Simulation summary

* hydroxylated wurtzite ZnO(0001) (5.6 bridging OH/nm²), surface Zn atom (bonded to 4 O; 1.3 Å below the adsorbate-free surface's top heavy atom; one of 2 alike) beside the adsorbed product of the step O-H* + AlCl3 → O-AlCl2* + HCl, adsorption density 0.92 nm⁻²: r2SCAN ΔSCF on r2SCAN+rVV10 geometries (remark: its lab check passed, but had no case like this; the slab has an unscreened polarization field; the product may have lower forms) relaxation contribution to the Zn 2p3/2 chemical shift with respect to the substrate peak 0.22 eV